Simulation summary

## triclinic MgBeAl$_4$Si$_2$N$_8$ (P1, No. 1)
r²SCAN results
density ρ: 3.24 g/cc
energy relative to the most stable decomposition products: 42 meV atom⁻¹
energy of cohesion: 5.69 eV/atom

## cubic Co$_3$Ga (Fm$\bar{3}$m, No. 225), double counting: fixed, bands: pbesol, kelvin: 600
PBEsol+DMFT at 600 K with a fixed double counting results
DMFT magnetic-ion character of the band-edge states (lesser of the two edge values, 0 if there is no gap or a broad band defines it): 0.00 %

## MoTcO5 (C2/c)
r²SCAN results
volume: 14.7 A^3/atom

## trigonal Ni$_2$Al$_2$O$_5$ (P$\bar{3}$, No. 147)
r2SCAN+U results
maximum local magnetic moment: 1.64 μ_B
magnetisation μ$_{0M}$: 0.00 T
energy by which FM order is favored over the best competing order: -63 meV per magnetic atom

## Co2PdS4 (Imma), double counting: fixed, bands: pbesol, kelvin: 600
PBEsol+DMFT at 600 K with a fixed double counting, paramagnetic results
DMFT bandgap E$_g$ in the PM phase: 0.0 eV
effective mass enhancement from dynamical mean-field theory: 1.77
Sommerfeld coefficient γ per formula unit from DMFT: 18.3 mJ/(mol K²)
largest persistent on-site moment along one axis in the paramagnetic DMFT solution: 0.82 μ_B
largest DMFT instantaneous local moment m$_{inst}$ along the spin quantisation axis: 1.69 μ_B

## ZrAs2O5 (P21/c)
r2SCAN+rVV10 results
calculated minimum direct band gap: 3.69 eV

## HfFeGaH (P4/nmm)
GGA-PBEsol results
calculated band gap E$_g$: 0.00 eV

## rhombohedral Hf$_2$TiNi$_9$(10$\bar{1}$1) slab (R$\bar{3}$m, No. 166), spin-unpolarized
r²SCAN results
E$_{vac}$ − E$_F$: 4.58 eV

## La2CuMnPO2Te (P4/nmm)
r²SCAN results
E$_{form}$: -2.15 eV/atom

## tetragonal ZnCo$_2$MnO$_4$ (I$\bar{4}$2m, No. 121)
r2SCAN+U results
density ρ: 5.15 g/cc
energy relative to the most stable decomposition products: 15 meV atom⁻¹

## rhombohedral YGaO$_2$ (R$\bar{3}$m, No. 166)
r2SCAN+rVV10 results
net spin moment: 0.00 μB/atom

## tetragonal Be$_4$BN (I4$_1$/amd, No. 141)
r²SCAN results
density ρ: 2.36 g/cc
energy of cohesion: 4.70 eV/atom

## triclinic CuMgNiO$_4$ (P$\bar{1}$, No. 2)
r2SCAN+U results
E$_{form}$: -1.45 eV/atom

## orthorhombic Mn$_6$As$_2$Te$_3$ (Cmme, No. 67), couplings: orders-hse06, transition: Néel, kelvin: 300
UppASD on a fit to orders in HSE06 results
maximum magnon frequency ν$_{max}$ (T = 300 K): 38.8 THz
highest-energy magnon linewidth at 300 K: 2.4 THz
T_N used for spin dynamics: 792 K

## orthorhombic Cu$_7$O$_3$ (Pmmm, No. 47)
r²SCAN results
E$_{form}$: -0.43 eV/atom

## triclinic AlWO$_4$ (P$\bar{1}$, No. 2)
HSE06 results
calculated minimum direct band gap: 1.94 eV
bandgap calculated with spin–orbit coupling (SOC): 1.73 eV

## tetragonal Zr$_3$Be$_4$B$_4$ (I4/mmm, No. 139)
r²SCAN results
net spin moment: 0.00 μB/atom

## rhombohedral CsRbO (R$\bar{3}$m, No. 166)
HSE06 results
calculated minimum direct band gap: 2.23 eV
bandgap calculated with spin–orbit coupling (SOC): 1.79 eV

## trigonal Zr$_7$B$_3$ (P$\bar{3}$m1, No. 164)
r²SCAN results
volume: 17.5 A^3/atom

## trigonal Ba$_3$Ti$_3$O$_6$(BO$_3$)$_2$ (P31m, No. 157), spin-unpolarized
r2SCAN+rVV10 results
calculated minimum direct band gap: 3.28 eV

## VPd6Ga (P4/mmm), (111) surface
r²SCAN results
E$_{vac}$ − E$_F$: 4.57 eV

## Zn2MoO5 (C2)
r²SCAN results
E$_{form}$: -1.76 eV/atom

## Ga9O8 (C2/m)
r²SCAN results
net spin moment: 0.00 μB/atom

## Ge3MoN4 (P63)
r²SCAN results
net spin moment: 0.00 μB/atom

## tetragonal La$_2$NbO$_4$ (P4/n, No. 85)
r²SCAN results
density ρ: 6.19 g/cc
energy relative to the most stable decomposition products: 135 meV atom⁻¹
energy of cohesion: 6.83 eV/atom

## orthorhombic Li$_5$MgSbTe$_2$(101) slab (Imm2, No. 44)
r2SCAN+rVV10 results
surface energy per unit area: 0.44 J/m^2

## rhombohedral MgSc$_2$ZrO$_6$ (R3, No. 146)
AFQMC on cohesion (against r2SCAN) results
AFQMC correction to E$_{coh}$: -0.01 eV/atom

## tetragonal MgC$_2$ (P4$_2$/mnm, No. 136)
the RPA on formation and cohesion (on r2SCAN's orbitals) results
formation energy from exact exchange plus RPA correlation (EXX+RPA): 0.18 eV/atom
cohesive energy E$_{coh}$ from ACFDT-RPA: 5.01 eV/atom
experiment: formation enthalpy 20 kcal/mol (298 K)

## hexagonal SiSb (P6$_3$/mmc, No. 194), spin-unpolarized
r²SCAN results
calculated minimum direct band gap: 1.62 eV

## rhombohedral LuCr$_2$Mo$_5$O$_{12}$ (R3, No. 146)
r2SCAN+U results
remark: the magnetic order is undecided
maximum local magnetic moment: 2.45 μ_B
magnetisation μ$_{0M}$: 0.15 T
energy by which FM order is favored over the best competing order: -156.9 meV per magnetic atom

## rhombohedral Zr$_6$MnRu$_3$Al$_2$O$_2$(10$\bar{1}$1) slab (R$\bar{3}$m, No. 166)
GGA-PBEsol results
surface energy per unit area: 2.11 J/m^2

## cubic Mn$_2$NbGa(331) slab (Fm$\bar{3}$m, No. 225)
r2SCAN+rVV10 results
E$_{vac}$ − E$_F$: 3.92 eV